r2SCAN run on KPtTeO6 [P312] finished: platinum 5d density of states at the Fermi energy per eV per platinum atom = 0.38, tellurium 5s density of states at the Fermi energy per eV per tellurium atom = 0.002, tellurium 5p density of states at the Fermi energy per eV per tellurium atom = 0.016, oxygen 2p density of states at the Fermi energy per eV per oxygen atom = 0.11
r2SCAN run on LaCeHgO2 [I4mm] finished: formation energy = -2.65 eV/atom
r2SCAN run on Sr2AuAl6Si4 [R-3m] finished: average Bader charge of Sr = 1.38 e, average Bader charge of Au = -3.77 e, average Bader charge of Al = 1.84 e, average Bader charge of Si = -2.51 e
HSE06 run on Y3AgGeS7 [P63] finished: calculated energy gap = 2.94 eV
r2SCAN run on ZrLiP [I4/mmm] finished: ρλ along the worst axis = 29.9 ×10⁻¹⁶ Ω m²
r2SCAN run on YRh2IrC [P4/mmm] finished: second-order elastic constant C11 = 301 GPa, second-order elastic constant C12 = 176 GPa, second-order elastic constant C13 = 164 GPa, second-order elastic constant C33 = 416 GPa, second-order elastic constant C44 = 86.1 GPa, second-order elastic constant C66 = 71.1 GPa
r2SCAN+rVV10 run on Bi3NiSr [Pmn21] finished: ρλ along the worst axis = 24.9 ×10⁻¹⁶ Ω m²
r2SCAN+rVV10 run on Th2SrSe5 [P21/c] finished: convex hull distance ΔE_hull = 0.0 meV/atom, E_coh per atom = 5.67 eV/atom, ρ = 7.23 g cm⁻³, formation energy E_f calculated with spin–orbit coupling (SOC) = -2.148 eV/atom
r2SCAN run on Pd2PtAg [R3m] finished: m(Pt) = 0.26 μB
r2SCAN+U run on Ni2ZnO4 [I41/a] finished: band gap pressure coefficient = 4.2 meV/GPa, calculated band gap volume deformation potential = -0.80 eV, calculated V(∂E_g^dir/∂V) = -1.53 eV, logarithmic volume derivative of the magnetic moment = 1.18, hydrostatic bulk modulus = 190 GPa
r2SCAN run on Cu10Ni2Y [Fmmm] finished: average interband contribution to Im(ε) in the 800–2500 nm range = 47
r2SCAN+U run on CuMnO3 [P-1] finished: K/G = 2.26, v_l = 7.03 km s⁻¹, transverse speed of sound = 3.71 km s⁻¹, Debye velocity = 4.15 km s⁻¹, Θ_D = 579 K, glass limit of κ_lat = 1.8 W/(m K)
HSE06 run on ordered AlSb0.5As0.5 [P-4m2] finished: calculated energy gap = 1.33 eV
r2SCAN+U run on Np2ClF6 [Immm] finished: intraband plasma frequency = 0.56 eV, rms band velocity at the Fermi level = 0.64 ×10⁵ m/s, bulk resistivity × electron mean free path = 109 ×10⁻¹⁶ Ω m², minimum plasma frequency = 0.17 eV, max. plasma freq. = 0.93 eV, best-axis ρλ = 40.0 ×10⁻¹⁶ Ω m²
r2SCAN run on Sr5O4 [I4/m] finished: calculated E_g^dir = 1.02 eV
r2SCAN run on AlLa3Ge [C2/m] finished: formation energy = -0.57 eV/atom
r2SCAN run on Al2ZnAu2CuSc2 [P-4m2] finished: ρλ along the worst axis = 19.4 ×10⁻¹⁶ Ω m²
r2SCAN run on Zn3WN4 [Pmn21] finished: electron DOS effective mass = 1.4 m_0, CB effective density of states at 300 K = 4.1e+19 per cm³, energy separation to the next conduction band = 0.00 eV, effective mass of holes = 1.6 m_0, hole DOS mass m_dh = 1.5 m_0, valence band effective density of states N_v at 300 K = 4.4e+19 per cm³
r2SCAN+U run on Ca2CuO2Cl2 (calcium copper oxychloride) [I4/mmm] finished: nearest-neighbour Cu–O distance = 1.93 angstrom, nearest-neighbour Ca–O distance = 2.48 angstrom, nearest-neighbour Cu–Cl distance = 2.74 angstrom
r2SCAN run on V6AuAl [Pm-3] finished: V–V nearest-neighbor distance = 2.41 angstrom, nearest-neighbour V–Al distance = 2.71 angstrom, nearest-neighbour V–Au distance = 2.72 angstrom
r2SCAN run on Sr2Au3Ga4Sb [P-4m2] finished: electronic DOS at the Fermi energy = 0.31 per eV per atom
r2SCAN run on AlMn3C2 [P63/mmc] finished: per-atom electron population of the occupied Mn(3d) states = 5.6, Mn 3d-band center vs. E_F (occupied states) = -2.97 eV, per-atom electron population of the occupied Al(3p) states = 2.4, Al 3p-band center vs. E_F (occupied states) = -3.68 eV, per-atom electron population of the occupied C(2p) states = 3.4, C 2p-band center vs. E_F (occupied states) = -5.02 eV
r2SCAN run on Pd5As [C2/m] finished: ρλ along the worst axis = 17.3 ×10⁻¹⁶ Ω m²
r2SCAN+rVV10 run on ZnCuRh2Ba4 [P-6m2] finished: second-order elastic constant C11 = 53.0 GPa, second-order elastic constant C12 = 29.4 GPa, second-order elastic constant C13 = 6.7 GPa, second-order elastic constant C33 = 27.0 GPa, second-order elastic constant C44 = 0.9 GPa
r2SCAN run on Rh2VTi [Amm2] finished: electronic DOS at the Fermi energy = 0.52 per eV per atom
r2SCAN run on Y13Lu3O24 [C2] finished: average Bader charge of Lu = 2.18 e, average Bader charge of Y = 2.21 e, average Bader charge of O = -1.47 e
r2SCAN run on Zn8Ca3 [Immm] finished: average Bader volume per Ca atom = 14.7 Å³, average Bader volume per Zn atom = 22.4 Å³
r2SCAN run on Co4VHf [F-43m] finished: hafnium 5d density of states at the Fermi energy per eV per hafnium atom = 0.26, vanadium 3d density of states at the Fermi energy per eV per vanadium atom = 0.52, cobalt 3d density of states at the Fermi energy per eV per cobalt atom = 1.01
r2SCAN run on PdNa2S2 [Immm] finished: m_h* (∥ b) = 1.2 m_0, effective mass of holes in the a direction = 1.3 m_0, m_h* (∥ c) = 1.5 m_0
r2SCAN run on RuCoSrSi2 [I-4m2] finished: average interband contribution to Im(ε) in the 800–2500 nm range = 20
r2SCAN+rVV10 run on C10H14B2Cl4MnN2O4 [P-1] finished: conduction-band effective mass at 12° from [1−10] = 2.4 m_0, conduction-band effective mass at 28° from [110] = 3.3 m_0, electron effective mass perpendicular to the ab plane = 46 m_0
HSE06 run on CaNiAsO5H [P212121] finished: calculated energy gap = 4.26 eV